Computed values

ordered Mg0.125Zn0.875O (C2, No. 5), V_Zn[0] defect (site 1 of 4), 32-atom cell, from the pure elements by MACE-MPA-0+D3(BJ) (machine-learned potential) → defect formation enthalpy ΔHf 4.8 eV
ordered In0.25Al0.75P (Cm, No. 8) by PET-OMat-S (machine-learned potential) → volume 22 Å3/atom
ZnSnSbBi, (11-20) surface slab, about 9 Å thick (on the ordered crystal's own axes), with As for the outermost Bi by DFT (PBEsol) → electron affinity (EA) 4.5 eV
CsKNa2Te2(10-10) surface (P-3m1, No. 164), 13.9 Å film by DFT (PBEsol) → ionization potential (IP) 4.1 eV
PrCoGe3(100) surface (I4mm, No. 107), 4.2 Å film by DFT (PBEsol) (remark: doubtful) → magnetization M 0.3 μ_B/atom
Cu2ZnI4(101) surface (I-42m, No. 121), 15.9 Å film by r²SCAN+D3(BJ)-ATM → electron affinity (EA) 3.0 eV
Ta2CoSi2(100) surface (C2/m, No. 12), 12.6 Å film by DFT (r2SCAN) → specific surface energy 2.7 J/m²
Sc4ZrNi5 (P4/mmm) by PET-OMat-S (machine-learned potential) → volume 16 Å3/atom